At the r²SCAN+U level, calcium silver chromium chloride (CaAgCrCl6) (#163) shows a saturation magnetic polarisation J_s of 0.16 T.
At the r²SCAN shifted to the HSE06 gap level, barium gallium oxide (BaGa4O7) (#31) shows a zero-frequency electronic refractive index of 1.76, an electronic part of the relative permittivity (ε_el) of 3.11, an optical constant n at 589 nm of 1.79, a birefringence in the long-wavelength limit of 0.024, a birefringence at a wavelength of 589 nm of 0.025 and a V-number of 40.
At the r²SCAN level, tantalum ruthenium germanide (Ta5Ru6Ge) (#71) shows a theoretical E_g^SOC of 0.00 eV.
According to r²SCAN, VIrCuGa intermetallic (#216) has an average Bader volume of V of 9.5 Å³, an average Bader volume of Ir of 20.5 Å³, an average Bader volume of Cu of 11.7 Å³ and an average Bader volume of Ga of 11.7 Å³.
According to r²SCAN, Cu3TaNbO8 (P1) has a m_e* of 3.20 mₑ.
At the r²SCAN level, LaYPdAu intermetallic (#216) shows a volume-normalised absorption cross-section of a small spherical particle in water over 400–700 nm of 23 μm²/μm³ and a volume-normalised absorption cross-section of a small spherical particle in water over 700–1350 nm of 11 μm²/μm³.
At the r²SCAN+U+rVV10 level, cadmium cobalt bromide (CdCoBr4) (#20) shows a theoretical band gap of 3.06 eV.
At the r²SCAN shifted to the HSE06 gap level, sodium tetrathiotantalate (Na3TaS4) (#43) shows a lowest photon energy with direct absorption coefficient α_dir ≥ 1 μm⁻¹ of 3.72 eV, a theoretical absorption onset relative to the band gap of 0.10 eV, a lowest photon energy with direct absorption coefficient α_dir ≥ 10 μm⁻¹ of 3.89 eV, a coefficient of direct absorption for 589 nm light of 0.00 per μm and a maximum theoretical PV efficiency for a 0.5-micrometer-thick absorber (direct absorption only) of 0.5 %.
According to r²SCAN, ScZrIn2 intermetallic (#47) has an average net Bader charge per Sc atom of 1.26 e, an average net Bader charge per Zr atom of 0.84 e and an average net Bader charge per In atom of -1.05 e.
At the r²SCAN level, Ir2AgSn4 intermetallic (#166) shows an absorptive part of the interband relative permittivity at 3 eV of 12 and an absorptive part of the interband relative permittivity at 5 eV of 7.9.
At the HSE level, 3R-niobium diselenide shows a max abs(m) in Nb atomic spheres of 0.61 Bohr magnetons.
At the r²SCAN+rVV10 level, C16H14Ag4I5N (#7) shows an E_hull of 132 meV atom⁻¹, a cohesive energy E_c of 4.60 eV atom⁻¹, a theoretical density of 3.66 g/cm^3 and a formation energy with SOC of -0.074 eV atom⁻¹.
At the r²SCAN level, Sr2SiS4 (#62) shows an average Bader volume of Sr of 19.7 Å³, an average Bader volume of Si of 5.3 Å³ and an average Bader volume of S of 31.6 Å³.
According to r²SCAN, Ga3PtRhSc3Ge (#174) has a density of states at the Fermi energy including spin-orbit interaction of 0.41 per eV per atom.
According to r²SCAN+rVV10, neodymium samarium bromide (NdSmBr3) (#12) has a ΔE_f of -1.79 eV atom⁻¹.
According to r²SCAN, PtSrSbO6 (#149) has a ρλ along the worst axis of 65.7 ×10⁻¹⁶ Ω m² and a current spin polarisation P of -100 %.
At the r²SCAN+rVV10 level, C3H7NS (#19) shows a d_NN(C–H) of 1.09 angstrom, a d_NN(C–N) of 1.32 angstrom and a d_NN(C–S) of 1.67 angstrom.
According to r²SCAN+rVV10, cesium sodium iridium chloride (CsNaIrCl6) (#149) has a m_e* of 18.00 mₑ.
At the r²SCAN level, Sr6PdAu3 intermetallic (#11) shows a theoretical E_g^SOC of 0.00 eV.
According to r²SCAN, radium beryllium arsenide (RaBe2As2) (#139) has a theoretical band gap of 0.62 eV.
At the r²SCAN level, strontium orthoborate (Sr3(BO3)2) (#58) shows an electron effective mass m_e* along the c direction of 0.50 mₑ, an electron effective mass m_e* along the b direction of 0.55 mₑ and an electron effective mass along a of 0.60 mₑ.
At the r²SCAN level, PbAlO4B (#60) shows a Pb 6s orbital occupancy per atom of 1.7, a barycentre of the filled part of the Pb 6s band referenced to the valence band edge E_v of -5.54 eV, a Pb 6p orbital occupancy per atom of 1.0, a barycentre of the filled part of the Pb 6p band referenced to the valence band edge E_v of -2.82 eV, an Al 3p orbital occupancy per atom of 0.7 and a barycentre of the filled part of the Al 3p band referenced to the valence band edge E_v of -4.78 eV.
According to r²SCAN, L12-ordered Au3Ag has a d_NN(Ag–Au) of 2.91 angstrom.
According to r²SCAN, Ni2RhCu intermetallic (#139) has an absorptive part of the interband relative permittivity at 0.5 eV of 57, an absorptive part of the interband relative permittivity at 0.75 eV of 59, an absorptive part of the interband relative permittivity at 1 eV of 52, an absorptive part of the interband relative permittivity at 1.25 eV of 54, an absorptive part of the interband relative permittivity at 1.5 eV of 47 and an absorptive part of the interband relative permittivity at 2 eV of 26.